r2SCAN+rVV10 predicts that a-(SnO$_2$)$_{0.507}$(Al$_2$O$_3$)$_{0.239}$(In$_2$O$_3$)$_{0.149}$(Ga$_2$O$_3$)$_{0.104}$ (remark: a learned potential made the glass) has a harmonic specific heat at 500 K of 0.538 kJ/(kg K) and a harmonic specific heat at 600 K of 0.559 kJ/(kg K).